Crystal, Case, Theory, Remark, Result
m-phase ZrO2 (P21/c) containing calcium at 3.12% and niobium at 6.25% of all cations, "cell and ions relaxed to zero stress, single Zr29Nb2CaO64 SQS cell", r²SCAN+rVV10, not checked against measurements, energy relative to the polar orthorhombic Pca2_1 phase -31.3 meV per formula unit
atomic H adsorbed on Al-terminated θ-CuAl2(001) precovered with 16.4 H per nm², periodic surface cell of 1.46 square nanometres, rev-vdW-DF2, the surface itself rearranges; the search may have missed a lower arrangement of the layer; may include a further rebuilding of the surface, sum of net atomic Bader charges over the adsorbate -0.67 e; Δφ on adsorption 0.12 eV; maximum harmonic vibrational wavenumber of the adsorbate 1777 1/cm